{"formula": "amorphous In-Ga-Zn oxide (In:Ga:Zn = 3:1:1)", "case": "In atom (bonded to 5 O; 2.72 Å from the defect) at interstitial H (charge +1; as a hydroxyl; nearest metals Ga at 2.4 Å, In at 2.6 Å, In at 2.7 Å, Zn at 2.8 Å and In at 3.0 Å)", "xc": "LAK on r²SCAN geometries", "remark": "such values missed their lab check, which had only other elements; a learned potential made the glass", "indium-115 quadrupolar coupling C_Q [MHz]": -149}